First-principles data

Within GGA-PBE, Ga2AgAu [Fm-3m] (fixed AuScGa2 cell) is found to have a density of states within about 0.2 eV of the Fermi energy of 0.357 states/eV per atom and a Fermi velocity averaged over the Fermi surface of 11.62 10⁵ m/s.